Calculated properties

1. clean (111) facet of Pt, reaction Ru(EtCp)(dmpd) → Ru(EtCp)* + dmpd* (Ru(EtCp)(dmpd) = (2,4-dimethylpentadienyl)(ethylcyclopentadienyl)ruthenium), 1.07 nm² supercell: RPBE//r²SCAN+rVV10 (remark: r2SCAN+rVV10 missed its lab check on barriers; a higher saddle may lie on the way; crowded by its periodic images; its electronic state is in doubt; the saddle may be that of another motion) ETS − E(separated reactants) 1.48 eV
2. clean (0001) facet of Ru, reaction Ru(tmm)(CO)3 → C7H5O3Ru* + H* (by C-H scission; Ru(tmm)(CO)3 = tricarbonyl(trimethylenemethane)ruthenium) at a full inhibitor layer of imidazole (bound by imidazole → C3H3N2* + ½ H2; 4.4 per nm²), 1.57 nm² supercell: r²SCAN+rVV10 (remark: not checked against measurements; the inhibitors move aside, over an unknown barrier; the top may be a constrained point on the way into the layer) ETS − E(separated reactants) 0.56 eV, shift of the transition-state energy by the inhibitor, inhibited less uninhibited surface, each at its best site 4.19 eV